First-principles data

| Formula | Symmetry | Theory | Remark | Result |
|---|---|---|---|---|
| Bi3Se4(0001)/CaSnF6(01-12) interface | - | r²SCAN+rVV10 | this method failed a lab check: work of separation | work of separation per unit area 0.232 J/m2 |
| P-62m CaAgP(10-10) on Fm-3m GeTe(111) | - | r²SCAN+rVV10 | - | work of separation per unit area 1.34 J/m2; shortest nearest-neighbor distance across the interface 2.31 Å; interface dipole -2.07 eV |
| ZrSiO4(110)/MgF2(100) interface, coincidence cell 2 | - | r²SCAN+rVV10 | - | work of separation per unit area 1.96 J/m2; shortest nearest-neighbor distance across the interface 2.01 Å; interface dipole 0.330 eV |
| I4/mmm Rb2HgO2(110) on Pnna BiNbO4(010) | - | r²SCAN+rVV10 with HSE06 band edges | - | VBM of Rb2HgO2 relative to BiNbO4 0.243 eV; CBM of Rb2HgO2 relative to BiNbO4 -0.505 eV |
| ZrN(100)/AlO2H(100) interface | - | r²SCAN+rVV10 | this method failed a lab check: work of separation | work of separation per unit area 0.627 J/m2 |
| Al(111) on ScNbO4(110) | - | r²SCAN+rVV10 with HSE06 band edges | this method failed a lab check: a barrier's change between two metals on one substrate | n-type barrier height 0.741 eV; p-type barrier height 4.40 eV |
| BaZr on amorphous Al2O3 | - | r²SCAN with HSE06 band edges | a learned potential made the glass; doubtful | p-type barrier height 5.12 eV |
| Si(100) with a PbSb2O6(10-12) overlayer | - | r²SCAN+rVV10 with HSE06 band edges | - | VBM of PbSb2O6 relative to Si -2.17 eV; CBM of PbSb2O6 relative to Si -0.0741 eV |
| LuIr2(111)/WSe2(0001) interface | - | r²SCAN+rVV10 | - | shortest nearest-neighbor distance across the interface 2.53 Å; interface dipole -0.418 eV |
| Cs2PtCl6(111)/Ge(111) interface | - | r²SCAN+rVV10 | - | work of separation per unit area 0.580 J/m2; shortest nearest-neighbor distance across the interface 2.22 Å; interface dipole 0.871 eV |
| InAs(110)/cubic SrZrO3(110) interface | - | r²SCAN+rVV10 | - | work of separation per unit area 1.26 J/m2; shortest nearest-neighbor distance across the interface 2.13 Å; interface dipole 1.05 eV |
| Fm-3m Rh(100) on I4/mmm Ba4Sb2O(001) | - | r²SCAN+rVV10 | this method failed a lab check: work of separation | work of separation per unit area 2.00 J/m2 |
| Fm-3m Mg2Ge(111) on Fd-3m Si(111) | - | r²SCAN+rVV10 | - | shortest nearest-neighbor distance across the interface 2.59 Å |
| 2D heterostructure SnO/ZrNCl | - | HSE06 with r²SCAN's spin-orbit shift | - | computed energy gap of ZrNCl 2.88 eV; computed energy gap of SnO 3.96 eV |
| Mo2N(001)/CoO(100) interface | - | r²SCAN+rVV10 | - | shortest nearest-neighbor distance across the interface 2.09 Å; interface dipole 0.551 eV |
| SrSnO3/PbTiO3 on AgTaO3(001) | - | a dielectric-dependent hybrid + spin-orbit coupling | - | VBM of SrSnO3 relative to PbTiO3 -1.84 eV; computed energy gap of SrSnO3 4.67 eV; computed energy gap of PbTiO3 2.46 eV |
| AlEr6Pd2 | No. 71 | r²SCAN | the crystal is unstable | exothermicity of the reaction with Mg(s) 0.30 eV per Mg atom |
| Cu2O(110) with an InAs(110) overlayer | - | r²SCAN+rVV10 with HSE06 band edges | - | VBM of InAs relative to Cu2O 0.364 eV; CBM of InAs relative to Cu2O -1.30 eV |
| Pd(110)/InPO4(112) interface | - | r²SCAN+rVV10 | this method failed a lab check: work of separation | work of separation per unit area 1.30 J/m2 |
| CsO(011)/SnO2(100) interface | - | r²SCAN+rVV10 | - | work of separation per unit area 0.635 J/m2; shortest nearest-neighbor distance across the interface 2.93 Å; interface dipole -3.93 eV |
| Nb5Al | Cmmm | r²SCAN | - | work of adhesion Wad on Ru(0001) (r2SCAN) 4.42 J/m2; Wad/W_coh with Ru(0001) (r2SCAN) 0.786 |
| Na2Se(111)/Cs2ZrCl6(111) interface | - | r²SCAN+rVV10 | - | work of separation per unit area 0.226 J/m2; shortest nearest-neighbor distance across the interface 2.88 Å; interface dipole 0.0899 eV |
| InSb(111)A with a Zr2N2S(0001) overlayer | - | r²SCAN+rVV10 with HSE06 band edges | - | VBM of Zr2N2S relative to InSb -1.41 eV; CBM of Zr2N2S relative to InSb -0.0665 eV |
| Fm-3m ThO2(110) on Cmce BaSiN2(010) | - | r²SCAN+rVV10 | - | work of separation per unit area 0.829 J/m2; shortest nearest-neighbor distance across the interface 2.67 Å; interface dipole 0.903 eV |
| Au(100)/LaZn5(10-10) interface | - | r²SCAN+rVV10 | - | work of separation per unit area 2.96 J/m2; shortest nearest-neighbor distance across the interface 2.48 Å; CPD 1.11 eV |
| CuGa3P2Te2 | P-4m2 | r²SCAN | - | electronic dielectric permittivity εel (r2SCAN meta-GGA) 10.76 |
| Fm-3m SrTe(100) on P42/mnm SnO2(100) | - | r²SCAN+rVV10 | - | work of separation per unit area 1.07 J/m2; shortest nearest-neighbor distance across the interface 2.35 Å; interface dipole -2.09 eV |
| MoN(10-10)/ZnGa2Te4(100) interface | - | r²SCAN+rVV10 | - | shortest nearest-neighbor distance across the interface 1.94 Å; interface dipole -1.25 eV |
| GaAs(111)B with a TlBiS2(0001) overlayer | - | r²SCAN+rVV10 with HSE06 band edges | - | VBM of TlBiS2 relative to GaAs -0.994 eV; CBM of TlBiS2 relative to GaAs -1.90 eV |
| InS(010)/Si(111) interface, coincidence cell 2 | - | r²SCAN+rVV10 | - | shortest nearest-neighbor distance across the interface 2.16 Å |
| AlAs(110)/SiB3(110) interface | - | r²SCAN+rVV10 | - | work of separation per unit area 1.77 J/m2; shortest nearest-neighbor distance across the interface 2.04 Å; interface dipole 0.762 eV |
| ZrH2(101)/BaCu2O2(100) interface | - | r²SCAN+rVV10 | - | shortest nearest-neighbor distance across the interface 2.02 Å; interface dipole 1.77 eV |